{"formula": "Zn6IrCa2", "sg": "P-3m1, #164", "case": "(10-10) surface plane, slab thickness = 9.6 Å", "xc": "DFT-LDA", "remark": "doubtful", "average DOS within approximately ±0.2 eV of the Fermi level [states/eV per atom]": 0.418}